Q: What does PBEsol ΔSCF on r2SCAN+rVV10 geometries give for a surface O atom (bonded to Si, and to Ga of the adsorbate; 1.3 Å below the adsorbate-free surface's top heavy atom) beside reacted GaMe3 (split into C2H6Ga (on O) and C2H6 (with CH3 from the slab, with no bond to the surface)) on (101) face of alpha-cristobalite (SiO₂) bearing 4.9 OCH₃ groups per square nanometer (adsorbed at an areal density of 0.61/nm²) (remark: its lab check passed, but had no case like this; other products may be lower)?
A: The O 1s BE (vs. E_vac of the adsorbate-free surface, one-point calibration to experiment) is 535.33 eV and the O 1s core-level shift with respect to the substrate line is -1.53 eV.

Task: estimate the PBEsol ΔSCF on r2SCAN+rVV10 geometries result for a surface O atom (bonded to 2 Hf, and to B of the adsorbate; 0.1 Å below the adsorbate-free surface's top heavy atom) beside intact adsorbed BCl3 on fluorinated monoclinic HfO₂(001) with 7.6 × 10¹⁴ bridging F atoms/cm² (adsorbed at an areal density of 0.95/nm²) (remark: its lab check passed, but had no case like this; one of several forms of this termination; the surface is metastable, as it has a lower form; partly dissociated, with a bond stretched by over 18%).
Answer: O 1s BE (vs. E_vac of the adsorbate-free surface, one-point calibration to experiment) 537.23 eV and O 1s core-level shift with respect to the substrate line 0.72 eV

Task: estimate the PBEsol ΔSCF on r2SCAN+rVV10 geometries result for a surface O atom (bonded to H and 3 La; 0.2 Å below the adsorbate-free surface's top heavy atom) beside reacted SiHCl3 (split into Cl2HSi (on O) and Cl (on La)) on hydroxylated h-La₂O₃(0001) with 10.0 OH nm⁻² (adsorbed at an areal density of 0.83/nm²) (remark: its lab check passed, but had no case like this; one of several forms of this termination; the surface is metastable, as it has a lower form; other products may be lower; a little less sure, as it converged slowly).
Answer: O 1s BE (vs. E_vac of the adsorbate-free surface, one-point calibration to experiment) 534.10 eV

Task: estimate the HSE06 ΔSCF on r2SCAN+rVV10 geometries result for an O atom (in CH3AlClO3; bonded to 2 O; accepting an H bond from O) of the adsorbed product of the step O-AlMeCl* + O3 → O-AlCl(OOOMe)* (earlier: AlMe2Cl monomer binds at O-H and loses Me as CH4) on hydroxylated α-Al₂O₃(0001) slab carrying 15.3 bridging OH groups per square nanometer of surface (adsorbed at an areal density of 0.73/nm²) (remark: its lab check passed, but had no case like this; the product may have lower forms; less sure, as electrons probably drifted into a level that the hole pulls down).
Answer: O 1s BE (vs. E_vac of the adsorbate-free surface, one-point calibration to experiment) 538.81 eV and O 1s core-level shift with respect to the substrate line 4.65 eV

Task: estimate the PBEsol ΔSCF on r2SCAN+rVV10 geometries result for a surface O atom (bonded to H and 2 Pt; 0.5 Å above the adsorbate-free surface's top heavy atom) beside the adsorbed product of the step RuCp2 → C10H9Ru* + H* (RuCp2 dissociates at a C-H bond of a ring) on Pt(111)-(2×2) with 0.25 ML of O in fcc sites (adsorbed at an areal density of 0.94/nm²) (remark: its lab check passed, but had no case like this; the program warned about the relaxation's electronic state; the product may have lower forms).
Answer: EB(O 1s) (EF = 0, calibrated to one experimental line) 530.28 eV

Q: What does r2SCAN ΔSCF on r2SCAN+rVV10 geometries give for an O atom (in C2H6InO; bonded to H and In, and to Zn of the surface) of the adsorbed product of the step O-InEt2* + H2O → O-InEt(OH)* + C2H6 (earlier: InEt3 binds at O-H and loses Et as C2H6) on hydroxylated wurtzite ZnO(0001) with a bridging OH density of 5.6 × 10¹⁴ cm⁻² (adsorbed at an areal density of 0.92/nm²) (remark: its lab check passed, but had no case like this; the slab has an unscreened polarization field; the slab's own field lowers the top's lines by roughly 0.2 eV against the substrate's; the product may have lower forms)?
A: The O 1s BE (vs. E_vac of the adsorbate-free surface, one-point calibration to experiment) is 534.65 eV, the O 1s core-level shift with respect to the substrate line is 1.38 eV and the initial-state term of ΔEB(O 1s) relative to the substrate line is 0.37 eV.

Q: What does HSE06 ΔSCF on r2SCAN+rVV10 geometries give for an O atom (in CH3O3S; bonded to S, and to Ti of the surface; one of 2 alike) of reacted MeSO3H (split into CH3O3S (on Ti) and H (on O)) on hydroxylated anatase TiO2(001), with 4.7 terminal OH per nm² (coverage 0.78 per nm²) (remark: its lab check passed, but had no case like this; the real surface's full reconstruction is left out; other products may be lower)?
A: The O 1s BE (vs. E_vac of the adsorbate-free surface, one-point calibration to experiment) is 537.76 eV and the O 1s core-level shift with respect to the substrate line is 2.01 eV.

Task: estimate the HSE06 ΔSCF on r2SCAN+rVV10 geometries result for a surface O atom (bonded to Si, and to Ti of the adsorbate; accepting an H bond from N; 0.1 Å above the adsorbate-free surface's top heavy atom) beside reacted Ti(NMe2)4 (turned into C8H25N4Ti (with H from the slab, on O)) on β-Si3N4(0001) with 6.0 OH and 6.0 NH per nm² (coverage 0.67 per nm²) (remark: its lab check passed, but had no case like this; the surface is metastable, as it has a lower form; other products may be lower).
Answer: O 1s BE (vs. E_vac of the adsorbate-free surface, one-point calibration to experiment) 535.53 eV